Calculated properties

| Crystal | Symmetry | Case | Theory | Remark | Result |
|---|---|---|---|---|---|
| α-cristobalite SiO2(101) with 4.9 single silanols per nm² | - | band of the symmetric Si-C stretch of CH3 bonded to Si (mixed with the symmetric Si-O stretch of O bonded to two Si; one mode per cell) at the reacting site before the step O-SiMe3* + GaMe3 → O-GaMe2* + SiMe4 (earlier: SiMe3(NMe2) binds at O-H and loses NMe2 as HNMe2), 1.6 nm² cell | rev-vdW-DF2 | such values missed their lab check in r2SCAN+rVV10; less sure, as it couples to atoms that were held | harmonic wavenumber 579 cm-1 |
| a 5-atom Mn cluster on monolayer MoTe2 | - | lowest form found, unreacted with the surface | rev-vdW-DF2 | the same calculation in r2SCAN+rVV10 missed its lab check; an atom lies within the surface; includes the cost of raising sunken adatoms to the surface; rests on an intact structure that is metastable against reacting with the surface; the program warned about an electronic state; a cluster changed between flat and heaped in this method; its magnetic state differs between methods; the flat form isn't level | binding energy per atom against isolated adatoms (positive if bound) -0.99 eV; energy to detach one atom as an isolated adatom -0.07 eV |
| cubic boron arsenide | #216 | bismuth substituting for boron (BiB) | HSE06 hybrid DFT | unreliable, as a larger cell changes the relaxation energy greatly | relaxation energy (hole capture at charge 0) 0.25 eV; mean phonon energy (hole capture at charge 0) 28 meV |
| amorphous 3:1:1 indium-gallium-zinc oxide | - | In atom (bonded to 6 O; 3.33 Å from the defect) at an O vacancy with one H 2.9 Å away (charge -1; as H on metal; the missing O was bonded to 2 In, 1 Ga and 1 Zn; the metals nearest to the vacant site are Ga at 1.4 Å, In at 2.0 Å, In at 2.2 Å, Zn at 2.4 Å and Ga at 3.2 Å) | r2SCAN meta-GGA | such values missed their lab check, which had only other elements; a learned potential made the glass; the structure isn't a minimum in HSE06; it may ionize in a larger cell; metals trap two of the electrons, and in HSE06 such forms are almost never as stable as charge +1 | quadrupole coupling C_Q of ¹¹⁵In -152 MHz; field-gradient asymmetry η 0.68 |
| MgO | Fm-3m | Li on Mg's site next to Na on Mg's site, charge 0, spin 1, about C2v symmetry, nucleus: O with 6 Mg at 2.10 to 2.17 Å, 2.73 Å from the atom with the most spin, mean of 2 alike | r²SCAN on HSE06 geometries | HSE06, which gave the structure, may spread the hole too far | quadrupole coupling eQVzz/h of ¹⁷O -2.28 MHz; net spin on the atom (in its Voronoi cell) 0.126 electrons |
| oxygen monovacancy in the near-interface region of HfO2/SiO2 on (001) Si0.75Ge0.25 under Si-matched in-plane strain | - | 2.6 Å into the amorphous SiO2 from interface 1, the upper (001) face of Si0.75Ge0.25 against SiO2, total charge 0, reaction: among the atoms of Si-Si + HF, a step that breaks F-H and forms Hf-O, O-Hf, Si-H and Si-F | RPBE | one path at one site in one model; not checked against measurements | energy of the final state relative to the neutral site alone and HF in the gas -2.61 eV |
| cubic diamond (carbon) | - | lithium on a lattice site (LiC), defect charge +1, total spin 1, approximate point group C3v | PBEsol on HSE06 geometries | such values missed their lab check; may be spin-contaminated; not corrected for spin contamination | zero-field splitting D (spin-spin part only) 3130 MHz; size of the zero-field splitting E (spin-spin part only) 0.00 MHz |
| alpha-aluminum oxide | #167 | nitrogen-magnesium pair (NO–MgAl), charge 0, spin 1, about C1 symmetry, nucleus: O with 4 Al at 1.85 to 2.01 Å, 2.63 Å from the atom with the most spin | HSE06 hybrid DFT | - | net p spin on the atom (in its PAW sphere) 0.040 electrons |
| amorphous Ga-Zn oxide (Ga:Zn = 1:5) | - | O atom (neighbours Ga at 1.88 Å (which has 4 O), Zn at 1.93 Å (4 O), Zn at 2.09 Å (4 O), Zn at 2.10 Å (4 O); 1.54 Å from the defect) at an O vacancy (charge +2; the missing O was bonded to 1 Ga and 3 Zn; nearest metals Zn at 1.8 Å, Zn at 2.1 Å, Zn at 2.3 Å, Ga at 2.5 Å and Zn at 3.2 Å) | r²SCAN ΔSCF | not checked against measurements; a learned potential made the glass; without the cell's charged background, about 0.2 eV higher per unit of positive charge | core-level O 1s binding-energy shift (relative to its element's mean in the defect-free film) 0.62 eV |
| aminated m-HfO2(001) with 3.8 bridging NH2/nm² and 3.8 bridging OH/nm² | - | Cl atom (bonded to N of the surface) of reacted Cl2 (split into Cl (on Hf) and Cl (on N)), adsorbed at an areal density of 0.95/nm² | r²SCAN ΔSCF on r²SCAN+rVV10 geometries | not checked against measurements; the surface is metastable, as it has a lower form; other products may be lower | initial-state part of the Cl 2p3/2 shift (relative to Cl bonded to Cl in gaseous Cl2) -1.72 eV |
| polar orthorhombic Hf0.5Zr0.5O2 (space group 29) with cation-site Ba at 3.12% and compensating O vacancies on 1.56% of the O sublattice | - | (111)-oriented film at +3% epitaxial strain, biaxial, one Zr16Hf15BaO63 special quasirandom structure, uniform switching through the Pbcm phase, oxygen ions passing through the cation planes | DFT-LDA | not checked against measurements | switching barrier 162.2 meV per formula unit; energy of the reversed state relative to the start, with the dopants left in place 2.4 meV per formula unit; spontaneous polarization (half the charge switched along c) 70.4 μC/cm² |
| aluminum nitride | - | zinc-titanium pair (ZnAl–TiAl), lowest-energy configuration for each charge state | r2SCAN meta-GGA | not checked against measurements | relaxation volume (charge 0) 6.3 Å³; slope of the formation energy with tensile biaxial strain in the (001) plane (charge 0) -152 meV/%; slope of the formation energy with tensile strain under uniaxial stress along [100] (charge 0) -54 meV/% |
| HZO | #7 | tungsten-nitrogen pair (WHf–NO), polar orthorhombic phase, Hf and Zr in alternate (001) planes, charge 0, spin 1/2, on the O site with 2 Hf and 1 Zr at a mean 2.11 Å, about C1 symmetry, nucleus: N with 1 W at 1.77 Å, 1 Hf at 2.26 Å and 1 Zr at 2.33 Å, part of the defect, 1.77 Å from the atom with the most spin | HSE06 hybrid DFT | - | principal ¹⁴N hyperfine value (smallest in size) -0.92 MHz; principal ¹⁴N hyperfine value (middle in size) -4.24 MHz; principal ¹⁴N hyperfine value (largest in size) -7.00 MHz; core-polarization part of the isotropic ¹⁴N hyperfine coupling 3.35 MHz |
| Si(100)-(2×1):F with F–Si–Si–F dimers | - | surface F atom (bonded to Si of the adsorbate; level with the adsorbate-free surface's top heavy atom) beside reacted SiH3(NiPr2) (split into C6H16FNSi (with F from the slab, with no bond to the surface) and H (on Si)), adsorbed at an areal density of 0.85/nm² | HSE06 ΔSCF on r²SCAN+rVV10 geometries | its lab check passed, but had no case like this; other products may be lower | core-level F 1s binding energy (from the vacuum level of the adsorbate-free surface, calibrated to one measured line) 691.39 eV |
| beta-silicon nitride | #176 | hafnium-germanium pair (HfSi–GeSi), total spin moment of 1 μB in the -1 charge state and 0 μB in the -2 charge state, with a metastable structure in the -2 charge state | r²SCAN + one-dimensional multiphonon theory with HSE06 coupling | one charge is never the lowest (negative U); such values missed their lab check badly, and real capture can be far faster | direct multiphonon capture cross-section at 300 K (electron capture at charge -1) 1.9e-18 cm² |
| a-InGaO (In:Ga = 3:1) | - | O atom (bonded to 4 In at 2.08 to 2.25 Å), quenched, defect-free, sample ID 6 | HSE06 on r²SCAN geometries | such values missed their lab check; a learned potential made the glass | quadrupole coupling C_Q of ¹⁷O -2.16 MHz |
| a-ZrO2/a-Al2O3 stack | - | O atom (bonded to 2 Zr at 1.98 to 2.03 Å with an angle of 139°; 5.3 Å from the defect's centre; 5.2 Å into the amorphous ZrO2 from the other interface) at an O vacancy (charge +1; spin moment 1 μB; 1.8 Å into the amorphous ZrO2 from the interface) in a stack | PBEsol ΔSCF on HSE06 geometries | atoms' shifts narrowly missed their lab check; one small model of the interface | initial-state part of the O 1s shift (relative to the same atom without the defect) 0.19 eV; final-state (screening) part of the O 1s shift (relative to the same atom without the defect) -0.06 eV |
| the transition state of the gas-phase protolysis MoCp2Cl2 + CH3OH → Mo(CH3O)CpCl2 + CpH | - | singlet path | ωB97X-D3(BJ) | spin-contaminated | Mo-C distance (breaking bond) 2.47 Å; Mo-C Mayer bond order (breaking bond) 0.90; H-O distance (breaking bond) 1.33 Å; H-O Mayer bond order (breaking bond) 0.29; Mo-O distance (forming bond) 1.98 Å; Mo-O Mayer bond order (forming bond) 0.65 |
| reaction of adsorbed MoF6 with adsorbed Al to give adsorbed MoF5 and adsorbed AlF on Mo(321) pre-covered with 5.4 Al atoms per nm² | - | supercell area of 1.11 nm² | r²SCAN+rVV10//rev-vdW-DF2 | the same calculation in rev-vdW-DF2 missed its lab check on clean surfaces' barriers; a lower minimum lies just before the saddle; further bonds break past the saddle | activation barrier from the separately adsorbed reactants 0.40 eV |
| clean Pt(111) | - | F atom (bonded to Pt of the surface; one of 2 alike) of reacted NF3 (split into FN (on Pt) and 2 × F (on Pt)), adsorbed at an areal density of 0.94/nm² | RPBE ΔSCF on r²SCAN+rVV10 geometries | its lab check passed, but had no case like this; other products may be lower | core-level F 1s binding energy (from the Fermi level, calibrated to one measured line) 681.44 eV |
| the reaction TaH(NH3)Cp2* → TaH(NH2)Cp2* + H* on N-terminated ε-TaN(10-11) | - | - | rev-vdW-DF2 | - | N-H distance in the transition state (breaking bond) 1.50 Å; magnitude of the transition state's imaginary frequency (rigid slab) 1280 cm-1; net Bader charge on the adsorbate in the transition state -1.31 e; zero-point correction to the forward barrier -0.21 eV |
| gallium(III) arsenide | - | vacancy-tellurium pair (VGa–TeAs), charge -1, spin 1/2, about Cs symmetry, nucleus: As with 4 Ga at 2.45 to 2.47 Å, 4.05 Å from the atom with the most spin | DD-PBE0 on HSE06 geometries | sensitive to the k-mesh | net spin on the atom (in its Voronoi cell) 0.036 electrons |
| reaction HI* → H* + I* on Ru(0001) precovered with 1.9 chd per nm² | - | 1.59 nm² cell, chd: 1,3-cyclohexadiene | RPBE//rev-vdW-DF2 | the saddle is mainly another motion than the bond's breaking | reverse activation barrier from the separately adsorbed products 2.33 eV |
| a-InZnO (In:Zn = 2:1) | - | O atom (neighbours Zn at 2.02 Å (which has 4 O), In at 2.17 Å (5 O), In at 2.20 Å (5 O), In at 2.43 Å (6 O)), non-defective cell, melt-quench realization 4, spectrum broadened by 1 eV, photon energies calibrated using the experimental ZnO peak | r²SCAN with half a core hole | not checked against measurements; a learned potential made the glass | peak cross-section of the O K-edge absorption (1st of 4 peaks) 1.14 Mb; peak cross-section of the O K-edge absorption (2nd of 4 peaks) 1.06 Mb; peak cross-section of the O K-edge absorption (3rd of 4 peaks) 0.76 Mb; peak cross-section of the O K-edge absorption (4th of 4 peaks) 0.39 Mb |